Simulation summary

PBE0-D3(BJ) on r2SCAN+rVV10 geometries run on vitreous Ta2O5, reaction Ta-O + H2S → Ta-SH + H-O of one molecule with one Ta-O bond, mean of representative bonds, n = 2 (remark: barely checked against measurements; a learned potential made the glass; probably about 0.2 eV too low, to judge by coupled cluster on molecules; the search is unsure in glasses with a metal; many such bonds gave no path; the molecule may have easier ways to react; at some sites the attacked bond doesn't fully break) finished: transition state energy E_TS (referenced to the free gas and pristine glass) = 2.32 eV
r2SCAN on r2SCAN+rVV10 geometries run on silicon-rich hydrogenated amorphous silicon nitride (SiN:H) with 13% H (modelled as Si52N56H16), reaction Si-Si + H2 → Si-H + H-Si of one molecule with one Si-Si bond, at one 2.26 Å bond picked for a low transition state, with the attacked Si bonded to 3 N and 1 Si, and the leaving Si to 3 N and 1 Si at angles of 96°, 109° and 122° to the bond (remark: barely checked against measurements; the glass is a bond-switching model; probably about 0.2 eV too low, to judge by coupled cluster on molecules; a higher saddle may lie on the way) finished: transition state energy E_TS (referenced to the free gas and pristine glass) = 1.94 eV, activation energy E_a from the lowest-energy pre-reaction state at the bond = 1.98 eV
r2SCAN+rVV10 run on vitreous SrTiO3, reaction Sr-O + NH3 → Sr-NH2 + H-O of one molecule with one Sr-O bond, one scissile bond of 2.41 Å picked for a low-energy TS, attacked Sr centre bearing 7 O, departing O bearing 2 Ti and 1 Sr at 106° and 159° to the scissile bond (remark: barely checked against measurements; a learned potential made the glass; other bonds change too; probably about 0.2 eV too low, to judge by coupled cluster on molecules; the search is unsure in glasses with a metal; the attacked bond doesn't fully break) finished: transition state energy E_TS (referenced to the free gas and pristine glass) = 0.39 eV
r2SCAN on r2SCAN+rVV10 geometries run on vitreous GeS2, reaction Ge-S + NH3 → Ge-NH2 + H-S of one molecule with one Ge-S bond, mean of representative bonds, n = 3 (remark: barely checked against measurements; a learned potential made the glass; probably about 0.2 eV too low, to judge by coupled cluster on molecules; at some sites a higher saddle may lie on the way) finished: transition state energy E_TS (referenced to the free gas and pristine glass) = 1.25 eV
r2SCAN+rVV10 run on vitreous As2Se3, reaction As-As + H2 → As-H + H-As of one molecule with one As-As bond, at one 2.54 Å bond picked for a low product, with the attacked As bonded to 2 Se and 1 As, and the leaving As to 2 Se and 1 As at angles of 84° and 114° to the bond (remark: barely checked against measurements; a learned potential made the glass; probably about 0.2 eV too low, to judge by coupled cluster on molecules; a higher saddle may lie on the way) finished: transition state energy E_TS (referenced to the free gas and pristine glass) = 1.81 eV, activation energy E_a from the lowest-energy pre-reaction state at the bond = 1.74 eV
RPBE//r2SCAN+rVV10 run on bare a-Al2O3, ligand transfer O* + MoF6 → O-MoF5* + F*, which hands F to a top Al atom (originally bonded to 3 O), cell area 1.11 nm² (remark: not checked against measurements; a higher saddle may lie on the way; one patch of a glass that a learned potential made) finished: saddle-point energy relative to the separated reactants = -1.24 eV, reverse reaction barrier = 0.27 eV
HSE06-D3(BJ)//r2SCAN+rVV10 with a ωB97M-V cluster correction run on Si0.5Ge0.5(100)-(2×1), with one F on each dimer atom, etch step (*Ge)(*Si)(*SiF)GeF + F(g) → (*Ge)(*Si)GeF2 + *SiF• (F• breaking the Ge-Si dimer bond, from the Ge side), at a site where one Ge atom starts bonded to F at 1.74, Si at 2.40, Si at 2.47, Ge at 2.44 Å, 1.22 nm² cell (remark: r2SCAN+rVV10 missed its lab check on barriers; a barrierless path may exist; a lower path may exist; any barrier to the etchant's arrival is left out; its electronic state is in doubt; one random arrangement of the alloy; semilocal DFT tends to lower or remove radicals' barriers; the saddle covers only a later part of the step) finished: saddle-point energy relative to the separated reactants = -2.48 eV
r2SCAN+rVV10 run on H-containing amorphous SiOCN (11 at.% H, simulated as Si40O40N18C10H14), reaction Si-C + HBr → Si-Br + H-C of one molecule with one Si-C bond, mean of representative bonds, n = 3 (remark: barely checked against measurements; the glass is a bond-switching model; probably about 0.2 eV too low, to judge by coupled cluster on molecules; many such bonds gave no path; at some sites a higher saddle may lie on the way) finished: transition state energy E_TS (referenced to the free gas and pristine glass) = 1.83 eV, activation energy E_a from the lowest-energy pre-reaction state at the bond = 2.41 eV
r2SCAN+rVV10 run on vitreous HfSiO4, reaction Si-O + NH3 → Si-NH2 + H-O of one molecule with one Si-O bond, one site selected for a low-lying product, d(Si–O) = 1.59 Å, ∠Si–O–Hf = 103°, attacked Si with 4 O neighbors, leaving O with 1 Si and 1 Hf (remark: barely checked against measurements; a learned potential made the glass; probably about 0.2 eV too low, to judge by coupled cluster on molecules; the search is unsure in glasses with a metal; the highest of 2 saddles) finished: transition state energy E_TS (referenced to the free gas and pristine glass) = 0.65 eV, activation energy E_a from the lowest-energy pre-reaction state at the bond = 1.07 eV
PBE0-D3(BJ) on r2SCAN+rVV10 geometries run on amorphous Si28B6P4O75 (BPSG, 3 B : 2 P : 14 Si), reaction Si-O + H2S → Si-SH + H-O of one molecule with one Si-O bond, attack on Si bonded to 4 O, cleaving one typical 1.62 Å bond to O that bridges 2 Si at 136° (remark: barely checked against measurements; the glass is a bond-switching model; probably about 0.2 eV too low, to judge by coupled cluster on molecules) finished: transition state energy E_TS (referenced to the free gas and pristine glass) = 2.28 eV, activation energy E_a from the lowest-energy pre-reaction state at the bond = 1.79 eV
r2SCAN on r2SCAN+rVV10 geometries run on vitreous Si4O5N2, reaction Si-N + H2 → Si-H + H-N of one molecule with one Si-N bond, for a single 1.8 Å bond selected for its low transition-state energy, attacked Si coordinated by 3 N and 1 O, leaving N by 3 Si at 88° and 129° to that bond (remark: barely checked against measurements; a learned potential made the glass; probably about 0.2 eV too low, to judge by coupled cluster on molecules) finished: transition state energy E_TS (referenced to the free gas and pristine glass) = 1.48 eV, activation energy E_a from the lowest-energy pre-reaction state at the bond = 1.51 eV
rev-vdW-DF2 on r2SCAN+rVV10 geometries run on amorphous GeSe, reaction Ge-Se + H2 → Ge-H + H-Se of one molecule with one Ge-Se bond, at one 2.4 Å bond picked as typical, with the attacked Ge bonded to 2 Se and 2 Ge, and the leaving Se to 2 Ge at an angle of 96° to the bond (remark: barely checked against measurements; a learned potential made the glass; probably about 0.2 eV too low, to judge by coupled cluster on molecules) finished: transition state energy E_TS (referenced to the free gas and pristine glass) = 2.00 eV, activation energy E_a from the lowest-energy pre-reaction state at the bond = 1.95 eV
r2SCAN+rVV10 run on methyl-terminated OSG (SiCOH) with Me/Si ≈ 0.33 (Si30C10O55H30 cell), reaction Si-CH3 + CH3OH → Si-OCH3 + CH4 of one molecule with one Si-CH3 bond, minimum from a search over such bonds (remark: barely checked against measurements; the glass is a bond-switching model; probably about 0.2 eV too low, to judge by coupled cluster on molecules) finished: transition state energy E_TS (referenced to the free gas and pristine glass) = 1.23 eV
PBE0-D3(BJ) on r2SCAN+rVV10 geometries run on non-crystalline silicon oxycarbide containing 9 atom % C but no H (simulation cell Si42C10O64), reaction Si-C + H2S → Si-SH + H-C of one molecule with one Si-C bond, local environment of one typical 1.93 Å bond: 2 O and 2 C around the attacked Si, 4 Si around the leaving C, whose remaining bonds make 108°, 111° and 127° with that bond (remark: barely checked against measurements; the glass is a bond-switching model; probably about 0.2 eV too low, to judge by coupled cluster on molecules) finished: transition state energy E_TS (referenced to the free gas and pristine glass) = 2.81 eV, activation energy E_a from the lowest-energy pre-reaction state at the bond = 3.29 eV
r2SCAN+rVV10 run on amorphous SnO2, reaction Sn-O + CH3OH → Sn-OCH3 + H-O of one molecule with one Sn-O bond, at one 1.93 Å bond picked for a low transition state, with the attacked Sn bonded to 5 O, and the leaving O to 2 Sn at an angle of 141° to the bond (remark: barely checked against measurements; a learned potential made the glass; other bonds change too; probably about 0.2 eV too low, to judge by coupled cluster on molecules; the search is unsure in glasses with a metal; the attacked bond doesn't fully break) finished: transition state energy E_TS (referenced to the free gas and pristine glass) = 1.33 eV, activation energy E_a from the lowest-energy pre-reaction state at the bond = 0.61 eV
rev-vdW-DF2 on r2SCAN+rVV10 geometries run on amorphous La2Si2O7, reaction Si-O + H2 → Si-H + H-O of one molecule with one Si-O bond, at one 1.61 Å bond picked as typical, with the attacked Si bonded to 4 O, and the leaving O to 1 Si and 2 La at angles of 100° and 143° to the bond (remark: barely checked against measurements; a learned potential made the glass; probably about 0.2 eV too low, to judge by coupled cluster on molecules; the search is unsure in glasses with a metal; the attacked bond doesn't fully break) finished: transition state energy E_TS (referenced to the free gas and pristine glass) = 2.39 eV
PBE0-D3(BJ) on r2SCAN+rVV10 geometries run on vitreous ZnSnO3, reaction Zn-O + NH3 → Zn-NH2 + H-O of one molecule with one Zn-O bond, minimum from a search over such bonds (remark: barely checked against measurements; a learned potential made the glass; probably about 0.2 eV too low, to judge by coupled cluster on molecules; the search is unsure in glasses with a metal; the energy may include a settling of the glass; a higher saddle may lie on the way) finished: transition state energy E_TS (referenced to the free gas and pristine glass) = 0.59 eV
rev-vdW-DF2 on r2SCAN+rVV10 geometries run on a-SiO2 with OH:Si = 1:6 (Si36O75H6 cell), reaction Si-OH + CH3OH → Si-OCH3 + H2O of one molecule with one Si-OH bond, minimum from a search over such bonds (remark: barely checked against measurements; the glass is a bond-switching model; probably about 0.2 eV too low, to judge by coupled cluster on molecules) finished: transition state energy E_TS (referenced to the free gas and pristine glass) = 0.42 eV
r2SCAN+rVV10 run on vitreous Al2SiO5, reaction Si-O + H2 → Si-H + H-O of one molecule with one Si-O bond, mean of representative bonds, n = 3 (remark: barely checked against measurements; a learned potential made the glass; probably about 0.2 eV too low, to judge by coupled cluster on molecules; the search is unsure in glasses with a metal; at some sites the attacked bond doesn't fully break) finished: transition state energy E_TS (referenced to the free gas and pristine glass) = 2.71 eV, activation energy E_a from the lowest-energy pre-reaction state at the bond = 2.66 eV
PBE0-D3(BJ) on r2SCAN+rVV10 geometries run on vitreous GeO2, reaction Ge-O + HCl → Ge-Cl + H-O of one molecule with one Ge-O bond, one site chosen for a low-lying TS, d(Ge–O) = 1.75 Å, ∠Ge–O–Ge = 128°, 4 O on the attacked Ge, 2 Ge on the leaving O (remark: barely checked against measurements; a learned potential made the glass; other bonds change too; probably about 0.2 eV too low, to judge by coupled cluster on molecules; the highest of 2 saddles; a higher saddle may lie on the way) finished: transition state energy E_TS (referenced to the free gas and pristine glass) = 0.21 eV, activation energy E_a from the lowest-energy pre-reaction state at the bond = 0.66 eV
PBE0-D3(BJ) on r2SCAN+rVV10 geometries run on vitreous TeO2, reaction Te-O + H2O → Te-OH + H-O of one molecule with one Te-O bond, one site chosen for a low-lying TS, d(Te–O) = 2.13 Å, ∠Te–O–Te = 112°, 4 O on the attacked Te, 2 Te on the leaving O (remark: barely checked against measurements; a learned potential made the glass; probably about 0.2 eV too low, to judge by coupled cluster on molecules; a higher saddle may lie on the way) finished: transition state energy E_TS (referenced to the free gas and pristine glass) = 0.07 eV
rev-vdW-DF2 on r2SCAN+rVV10 geometries run on vitreous TiO2, reaction Ti-O + CH3OH → Ti-OCH3 + H-O of one molecule with one Ti-O bond, one bond chosen as representative, 1.96 Å long, coordination 6 O at the attacked Ti and 3 Ti at the leaving O, angles to the bond at that O 99° and 102° (remark: barely checked against measurements; a learned potential made the glass; other bonds change too; probably about 0.2 eV too low, to judge by coupled cluster on molecules; the search is unsure in glasses with a metal; the attacked bond doesn't fully break) finished: transition state energy E_TS (referenced to the free gas and pristine glass) = 3.93 eV
r2SCAN on r2SCAN+rVV10 geometries run on vitreous Zn2SiO4, reaction Si-O + H2 → Si-H + H-O of one molecule with one Si-O bond, mean of representative bonds, n = 3 (remark: barely checked against measurements; a learned potential made the glass; probably about 0.2 eV too low, to judge by coupled cluster on molecules; the search is unsure in glasses with a metal; reducing the cations instead may be far more favourable; many such bonds gave no path; at some sites the attacked bond doesn't fully break; a higher saddle may lie on the way; at some sites a higher saddle may lie on the way) finished: transition state energy E_TS (referenced to the free gas and pristine glass) = 2.12 eV, activation energy E_a from the lowest-energy pre-reaction state at the bond = 2.00 eV
rev-vdW-DF2 on r2SCAN+rVV10 geometries run on organosilicate glass (SiCOH) with one methyl group to each Si (modelled as Si22C22O33H66), reaction Si-O + H2S → Si-SH + H-O of one molecule with one Si-O bond, at one 1.64 Å bond picked for a low transition state, with the attacked Si bonded to 3 O and 1 C, and the leaving O to 2 Si at an angle of 127° to the bond (remark: barely checked against measurements; the glass is a bond-switching model; probably about 0.2 eV too low, to judge by coupled cluster on molecules) finished: transition state energy E_TS (referenced to the free gas and pristine glass) = 1.22 eV, activation energy E_a from the lowest-energy pre-reaction state at the bond = 1.66 eV
r2SCAN on r2SCAN+rVV10 geometries run on vitreous GeSe2, reaction Se-Se + HBr → Se-Br + H-Se of one molecule with one Se-Se bond, representative site, Se–Se bond 2.35 Å, attacked Se bound to 1 Se and 1 Ge, leaving Se bound to 1 Se and 1 Ge at 91° to the bond (remark: barely checked against measurements; a learned potential made the glass; probably about 0.2 eV too low, to judge by coupled cluster on molecules; includes a lasting rearrangement of the glass) finished: transition state energy E_TS (referenced to the free gas and pristine glass) = 1.30 eV
RPBE//r2SCAN+rVV10 run on β-Si3N4(0001) with 6.0 NH2 and 6.0 NH per nm², etch step (*N)SiF3 + HCl(g) + NH3(g) → *NH + NH3(g) + SiClF3(g) (HCl breaking the last Si-N back bond, with NH3 as the proton's relay; once the site has reacted with 2 HF), 1.50 nm² cell (remark: r2SCAN+rVV10 missed its lab check on barriers; a higher saddle may lie on the way) finished: saddle-point energy relative to the separated-reactant asymptote = 0.65 eV, E_a,rev (from adsorbed products) = 1.28 eV
rev-vdW-DF2 on r2SCAN+rVV10 geometries run on a-SiC:H (42 at.% H, Si40C44H60), reaction Si-Si + HBr → Si-Br + H-Si of one molecule with one Si-Si bond, single representative site, bond length 2.31 Å, nearest neighbors 1 H, 2 C and 1 Si for the attacked Si and 2 C and 2 Si for the leaving Si, whose other bonds lie at 103°, 113° and 114° to the breaking bond (remark: barely checked against measurements; the glass is a bond-switching model; other bonds change too; probably about 0.2 eV too low, to judge by coupled cluster on molecules; the highest of 2 saddles) finished: transition state energy E_TS (referenced to the free gas and pristine glass) = 1.70 eV, activation energy E_a from the lowest-energy pre-reaction state at the bond = 1.26 eV
r2SCAN on r2SCAN+rVV10 geometries run on vitreous Si2N2O, reaction Si-N + HCl → Si-Cl + H-N of one molecule with one Si-N bond, cleavage of one 1.72 Å bond selected for a low-lying TS, attacked Si coordinated to 1 O and 3 N, departing N to 3 Si at 87° and 122° relative to the cleaved bond (remark: barely checked against measurements; a learned potential made the glass; probably about 0.2 eV too low, to judge by coupled cluster on molecules; the highest of 2 saddles; the attacked bond doesn't fully break) finished: transition state energy E_TS (referenced to the free gas and pristine glass) = 0.75 eV, activation energy E_a from the lowest-energy pre-reaction state at the bond = 0.11 eV
HSE06-D3(BJ)//r2SCAN+rVV10 run on SiO2(101) (α-cristobalite, 4.9 single silanols/nm²), reaction La-O-H* + ZnEt2 → La-O-ZnEt* + C2H6 (next cycle's ligand exchange; following O-H* + LaCp3 → O-La(C5H5)2* + CpH and then O-La(C5H5)2* + H2O → O-La(C5H5)(OH)* + CpH and then O-La(C5H5)(OH)* + H2O → O-La(OH)2* + CpH; the grafted La is bonded to two O and two OH of the surface), simulation cell of area 1.63 nm² (remark: r2SCAN+rVV10 missed its lab check on barriers; a higher saddle may lie on the way; the starting surface has a lower form) finished: saddle-point energy relative to the reactant asymptote = -0.61 eV, activation barrier for the reverse reaction, starting from the adsorbed products = 1.94 eV
r2SCAN on r2SCAN+rVV10 geometries run on hydrogenated amorphous silicon carbonitride (SiCN:H) with 21% H (modelled as Si46N32C26H28), reaction Si-H + H2 → Si-H + H2 of one molecule with one Si-H bond, at one 1.47 Å bond picked for a low transition state, with the attacked Si bonded to 1 H, 2 N and 1 C, and the leaving H to 1 Si (remark: barely checked against measurements; the glass is a bond-switching model; this glass's gap and easiest reactions may be those of defects; probably about 0.2 eV too low, to judge by coupled cluster on molecules; the highest of 2 saddles; the H passes by way of another atom) finished: transition state energy E_TS (referenced to the free gas and pristine glass) = 2.33 eV, activation energy E_a from the lowest-energy pre-reaction state at the bond = 1.35 eV
r2SCAN on r2SCAN+rVV10 geometries run on vitreous ZrO2, reaction Zr-O + HBr → Zr-Br + H-O of one molecule with one Zr-O bond, one site chosen for a low-lying TS, d(Zr–O) = 1.96 Å, ∠Zr–O–Zr = 146°, 6 O on the attacked Zr, 2 Zr on the leaving O (remark: barely checked against measurements; a learned potential made the glass; other bonds change too; probably about 0.2 eV too low, to judge by coupled cluster on molecules; the search is unsure in glasses with a metal) finished: transition state energy E_TS (referenced to the free gas and pristine glass) = 1.71 eV
rev-vdW-DF2 on r2SCAN+rVV10 geometries run on vitreous CaMgSi2O6, reaction Si-O + HF → Si-F + H-O of one molecule with one Si-O bond, mean of representative bonds, n = 2 (remark: barely checked against measurements; a learned potential made the glass; probably about 0.2 eV too low, to judge by coupled cluster on molecules; the search is unsure in glasses with a metal; many such bonds gave no path; the molecule may have easier ways to react) finished: transition state energy E_TS (referenced to the free gas and pristine glass) = 0.85 eV